| Crystal | System | Method | Remark | Result |
|---|---|---|---|---|
| polar o-phase (Pca21) Hf0.5Zr0.5O2 (111) layer between two grounded Rh (111) contacts | 6 cation planes thick, ordered alloy, fcc Rh strained to fit the film, abrupt single-domain model, polarization counted from cubic fluorite, polarized from bottom to top, with one O vacancy just above cation plane 4 from the bottom (by its place in the cubic fluorite), on a site that is threefold in the bulk, one per 45 Å², neutral cell | r2SCAN+rVV10 | not checked against measurements; includes a local reversal of the film's polarization; the defect may be spread over several sites; includes a change in the film far from the defect; includes a slide or shear of the stack; includes the electrode's rearranging | uncorrected vacancy formation energy referenced to O2 at 0 K 5.00 eV |
| polar o-phase (Pca21) Hf0.5Zr0.5O2(001) with CoAl(110) top and bottom contacts shorted together | 8 cation planes thick, ordered alloy, CsCl-type CoAl strained to fit the film, abrupt single-domain model, polarization counted from cubic fluorite, polarized from bottom to top, with one O vacancy in the outermost layer at the top interface, one per 79 Å², neutral cell | LDA on r2SCAN+rVV10 geometries | not checked against measurements; the electrode is strained by up to 6.9%; the defect may be spread over several sites | uncorrected vacancy formation energy referenced to O2 at 0 K 4.30 eV |
| a shorted capacitor of polar (Pca21) HfO2 (111) between Ru(0001) electrodes | 6 cation planes thick, hcp Ru strained to fit the film, abrupt single-domain model, polarization counted from cubic fluorite, polarized from bottom to top, with one O vacancy just above cation plane 5 from the bottom (by its place in the cubic fluorite), on a site that is fourfold in the bulk, one per 45 Å², neutral cell | PBEsol on r2SCAN+rVV10 geometries | not checked against measurements; includes a slide or shear of the stack | uncorrected vacancy formation energy referenced to O2 at 0 K 5.81 eV |
| wurtzite-type AlN(0001) layer contacted on both sides by grounded RhAl(110) electrodes | 8 cation planes thick, CsCl-type RhAl strained to fit the film, abrupt single-domain model, polarized from bottom to top, with one N vacancy in the outermost layer at the bottom interface, one per 83 Å², neutral cell | PBEsol with a finer k-mesh on r2SCAN+rVV10 geometries | not checked against measurements; the electrode is strained by up to 6.4%; an electrode reconstructed | uncorrected vacancy formation energy referenced to N2 at 0 K 2.18 eV |
| a shorted capacitor of wurtzite AlN (0001) between Al(111) electrodes | 8 cation planes thick, fcc Al strained to fit the film, abrupt single-domain model, polarized from bottom to top, with one N vacancy in the layer of cation plane 2 from the bottom, one per 58 Å², neutral cell | r2SCAN+rVV10 | not checked against measurements; an electrode reconstructed | uncorrected vacancy formation energy referenced to N2 at 0 K 5.68 eV; electron donation from the defect to the bottom electrode (BE) atoms by Bader partitioning 0.46; defect-induced Bader electron gain of the top electrode's own atoms -0.02 |